DFT results

1. Pb2PdMoO6 (space group #11): HSE06 hybrid DFT calculated E_g^dir 2.79 eV, calculated E_g (with SOC) 2.60 eV